| Formula | System | Method | Remark | Isotropic ²⁷Al HFCC [MHz] | b(²⁷Al) = (A∥ − A_iso)/2 [MHz] |
|---|---|---|---|---|---|
| 2H-aluminum nitride | (Li_Al–C_N) defect complex, charge -2, spin 1/2, about C3v symmetry, nucleus: Al with 4 N at 1.83 to 1.91 Å, 4.88 Å from the atom with the most spin, mean of 3 alike | r2SCAN on HSE06 geometries | the isotropic part lacks core polarization | 3.24 | 0.49 |
| theta-aluminum oxide | (v_Al–N_O) defect complex, charge 0, spin 1, on the Al site with 4 O at a mean 1.77 Å and the O site with 3 Al at a mean 1.83 Å, about Cs symmetry, nucleus: Al with 6 O at 1.84 to 2.02 Å, 2.64 Å from the atom with the most spin, mean of 2 alike | DD-PBE0 on HSE06 geometries | the isotropic part lacks core polarization | 20.9 | 2.22 |